Calculated properties

near-interface Si dangling bond backed by three C, SiO2 on the polar faces of 4H-SiC, model 3, 0.6 Å into the 4H-SiC from interface 1, the Si face, (0001), of 4H-SiC against SiO2, total charge 0, reaction: Si• + H2O → Si-OH + H by r2SCAN+rVV10 (remark: one path at one site in one model; the released atom ends up bonded, not free; the top is that of the reactants' approach, before the bond breaks; not checked against measurements) → energy of the transition state relative to the neutral dangling bond alone and H2O in the gas -0.26 eV
(101)-oriented alpha-cristobalite SiO2 with 4.9 Q3 Si-OH surface sites per nm², band of the O-H stretch of OH bonded to Si (one mode per cell) at the reacting site after the step Ge-O-H* + HfCl4 → Ge-O-HfCl3* + HCl (earlier: GeCl4 binds at O-H and loses Cl as HCl, then H2O replaces the grafted group's Cl with OH, releasing HCl (three times)), cell area 1.6 nm² by r2SCAN+rVV10 (remark: not checked against measurements; the product may have lower forms) → infrared intensity (per cell, field normal to the surface) 7.3 km/mol